DFT results

crystal; system; method; remark; q_Bader of the reacting W atom at the transition state [e]; q_Bader of the reacting Mo atom at the transition state [e]; q_Bader of the reacting F atom at the transition state [e]
clean W(110) surface; "reaction MoOF4 → MoOF3* + F* at a full inhibitor layer of acetylacetone (enol) (bound by Hacac → C5H7O2* + ½ H2; 2.7 per nm²), 1.48 nm² supercell"; r2SCAN+rVV10; other bonds change too; 0.77; 1.63; -0.73